Computed values

1. gallium orthotantalate (GaTaO4) in I41md: r²SCAN+D3(BJ) hole mass (harmonic mean over directions) 1.891 m_e
2. Mg5CdTe2SSe3 in Pmm2: PET-OMat-S (machine-learned potential) (remark: doubtful: the cell and its end members may not have kept one structure) energy of mixing from Mg5CdS3Se3 and Mg5CdTe3Se3 in the Pmm2 structure 14.98 meV/atom
3. K2H2S in C2/c: DFT (r2SCAN) static permittivity 7.2
4. Ba2MgBi2 in Cmc21: DFT-PBEsol hole mass (harmonic mean over directions) 0.188 m_e, shear modulus (Hill average) 15.70 GPa, Young's modulus (Hill average) 39.82 GPa, Poisson's ratio (Hill average) 0.268, longitudinal speed of sound in a polycrystal 2.848 km/s, transverse speed of sound in a polycrystal 1.603 km/s